Formula	Space group	System	Theory	Remark	Result
AuSbTe (110) surface	C2/c, no. 15	12.6 Å film	HSE06	-	average nearest-neighbor distance ⟨dNN⟩ 2.696 Å; z_max − z_min of the slab's atomic positions 11.92 Å; shortest nearest-neighbor distance 2.667 Å
La2CrO6 (001) surface	C2/c, no. 15	16.0 Å film	HSE06	-	average nearest-neighbor distance ⟨dNN⟩ 1.933 Å; z_max − z_min of the slab's atomic positions 14.93 Å; shortest nearest-neighbor distance 1.610 Å
BaRuP (101) surface	P4/nmm, no. 129	14.9 Å film	r2SCAN	-	average nearest-neighbor distance ⟨dNN⟩ 2.607 Å; z_max − z_min of the slab's atomic positions 13.88 Å; shortest nearest-neighbor distance 2.286 Å
Mn3Co2 (001) surface	C2/c, no. 15	8.7 Å film	PBEsol	doubtful	average nearest-neighbor distance ⟨dNN⟩ 2.309 Å; z_max − z_min of the slab's atomic positions 8.012 Å; shortest nearest-neighbor distance 2.190 Å
Li6NCl3 (11-20) surface	P-3m1, no. 164	7.2 Å film	HSE06	-	average nearest-neighbor distance ⟨dNN⟩ 2.132 Å; z_max − z_min of the slab's atomic positions 5.698 Å; shortest nearest-neighbor distance 1.857 Å
YRuO3	Pnma	(100) surface, 8.7 Å film	r2SCAN	-	average nearest-neighbor distance ⟨dNN⟩ 2.040 Å; z_max − z_min of the slab's atomic positions 7.829 Å; shortest nearest-neighbor distance 1.923 Å
Sc4Co (101) surface	I4/m, no. 87	5.9 Å film	PBEsol	-	average nearest-neighbor distance ⟨dNN⟩ 2.476 Å; z_max − z_min of the slab's atomic positions 4.536 Å; shortest nearest-neighbor distance 2.379 Å
Ba2Cu2O3 (100) surface	C2/m, no. 12	19.4 Å film	HSE06	-	average nearest-neighbor distance ⟨dNN⟩ 1.987 Å; z_max − z_min of the slab's atomic positions 16.94 Å; shortest nearest-neighbor distance 1.768 Å
V2Mo5 (100) surface	C2/m, no. 12	9.6 Å film	r2SCAN	-	average nearest-neighbor distance ⟨dNN⟩ 2.588 Å; z_max − z_min of the slab's atomic positions 8.594 Å; shortest nearest-neighbor distance 2.532 Å
V2Se3 (010) surface	Cm, no. 8	5.2 Å film	PBEsol	-	average nearest-neighbor distance ⟨dNN⟩ 2.387 Å; z_max − z_min of the slab's atomic positions 3.852 Å; shortest nearest-neighbor distance 2.279 Å
Mn5Ir (10-10) surface	P-62m, no. 189	3.8 Å film	PBEsol	doubtful	average nearest-neighbor distance ⟨dNN⟩ 2.349 Å; z_max − z_min of the slab's atomic positions 2.363 Å; shortest nearest-neighbor distance 2.326 Å
Pt2NiGe4 (11-20) surface	R-3m, no. 166	3.9 Å film	r2SCAN	-	average nearest-neighbor distance ⟨dNN⟩ 2.379 Å; z_max − z_min of the slab's atomic positions 2.559 Å
HfTi2N2	Immm	(100) surface, 6.2 Å film	r2SCAN	-	average nearest-neighbor distance ⟨dNN⟩ 2.055 Å; z_max − z_min of the slab's atomic positions 4.599 Å; shortest nearest-neighbor distance 2.009 Å
Ir3PtGa4 (110) surface	P4/mmm, no. 123	10.3 Å film	r2SCAN	-	average nearest-neighbor distance ⟨dNN⟩ 2.551 Å; z_max − z_min of the slab's atomic positions 9.035 Å; shortest nearest-neighbor distance 2.457 Å
Mg5ZnGa6 (001) surface	Immm, no. 71	12.7 Å film	r2SCAN	-	average nearest-neighbor distance ⟨dNN⟩ 2.863 Å; z_max − z_min of the slab's atomic positions 10.90 Å; shortest nearest-neighbor distance 2.778 Å
W3Mo2Ni (010) surface	Amm2, no. 38	8.1 Å film	r2SCAN	-	average nearest-neighbor distance ⟨dNN⟩ 2.525 Å; z_max − z_min of the slab's atomic positions 6.244 Å; shortest nearest-neighbor distance 2.413 Å
Ba3SnN	P63/mmc	(11-20) surface, 11.3 Å film	r2SCAN	-	average nearest-neighbor distance ⟨dNN⟩ 2.857 Å; z_max − z_min of the slab's atomic positions 11.07 Å; shortest nearest-neighbor distance 2.536 Å
AgBi2S3F (010) surface	P21/m, no. 11	3.9 Å film	r2SCAN	-	average nearest-neighbor distance ⟨dNN⟩ 2.369 Å; z_max − z_min of the slab's atomic positions 3.062 Å; shortest nearest-neighbor distance 2.172 Å
TiTaMoCo (110) surface	F-43m, no. 216	6.5 Å film	r2SCAN	-	average nearest-neighbor distance ⟨dNN⟩ 2.598 Å; z_max − z_min of the slab's atomic positions 4.336 Å; shortest nearest-neighbor distance 2.518 Å
Sc3RhAl3Sn2	-	film with its surfaces parallel to the (10-10) planes, about 12 Å thick (on the ordered crystal's own axes), with Zr for the outermost Sc	PBEsol	-	average nearest-neighbor distance ⟨dNN⟩ 2.668 Å; z_max − z_min of the atomic positions 10.43 Å; shortest interatomic distance between a substituted site and the remainder of the film 2.596 Å
YPtZnAl2 (100) surface	I4mm, no. 107	12.2 Å film	r2SCAN	-	average nearest-neighbor distance ⟨dNN⟩ 2.587 Å; z_max − z_min of the slab's atomic positions 10.51 Å; shortest nearest-neighbor distance 2.423 Å
BaCa3Ge2 (110) surface	Pmc21, no. 26	8.6 Å film	HSE06	-	average nearest-neighbor distance ⟨dNN⟩ 3.053 Å; z_max − z_min of the slab's atomic positions 7.909 Å; shortest nearest-neighbor distance 2.964 Å
SrPtZn	P4/nmm	(100) surface, 8.7 Å film	r2SCAN	-	average nearest-neighbor distance ⟨dNN⟩ 2.745 Å; z_max − z_min of the slab's atomic positions 6.574 Å; shortest nearest-neighbor distance 2.531 Å
In2Al2AsSb3 (010) surface	P1, no. 1	6.6 Å film	HSE06	-	average nearest-neighbor distance ⟨dNN⟩ 2.611 Å; z_max − z_min of the slab's atomic positions 5.138 Å; shortest nearest-neighbor distance 2.464 Å
L10 TaIr (110) surface	-	4.0 Å film	r2SCAN	-	average nearest-neighbor distance ⟨dNN⟩ 2.693 Å; z_max − z_min of the slab's atomic positions 1.958 Å; shortest nearest-neighbor distance 2.693 Å
Hf2ZrNbN4 (11-20) surface	R-3m, no. 166	4.7 Å film	r2SCAN	-	average nearest-neighbor distance ⟨dNN⟩ 2.176 Å; z_max − z_min of the slab's atomic positions 3.099 Å; shortest nearest-neighbor distance 2.130 Å
SrAuAs (11-20) surface	P63/mmc, no. 194	6.7 Å film	r2SCAN	-	average nearest-neighbor distance ⟨dNN⟩ 2.737 Å; z_max − z_min of the slab's atomic positions 4.867 Å; shortest nearest-neighbor distance 2.509 Å
LaFe2Si	-	film with its surfaces parallel to the (11-20) planes, about 8 Å thick (on the ordered crystal's own axes), with Ni for the outermost Fe	PBEsol	-	average nearest-neighbor distance ⟨dNN⟩ 2.415 Å; z_max − z_min of the atomic positions 6.176 Å; shortest interatomic distance between a substituted site and the remainder of the film 2.274 Å
Ga2PBi (110) surface	I-42d, no. 122	8.3 Å film	r2SCAN	-	average nearest-neighbor distance ⟨dNN⟩ 2.440 Å; z_max − z_min of the slab's atomic positions 6.918 Å; shortest nearest-neighbor distance 2.315 Å
Mg2Si (001) surface	Pnma, no. 62	16.0 Å film	r2SCAN	-	average nearest-neighbor distance ⟨dNN⟩ 2.682 Å; z_max − z_min of the slab's atomic positions 14.15 Å; shortest nearest-neighbor distance 2.636 Å
Cs2NbBr2I4 (110) surface	C2/m, no. 12	6.8 Å film	r2SCAN	-	average nearest-neighbor distance ⟨dNN⟩ 2.926 Å; z_max − z_min of the slab's atomic positions 4.556 Å; shortest nearest-neighbor distance 2.557 Å
Pt2ZnGa2 (100) surface	P4/mbm, no. 127	10.4 Å film	r2SCAN	-	average nearest-neighbor distance ⟨dNN⟩ 2.529 Å; z_max − z_min of the slab's atomic positions 9.287 Å; shortest nearest-neighbor distance 2.492 Å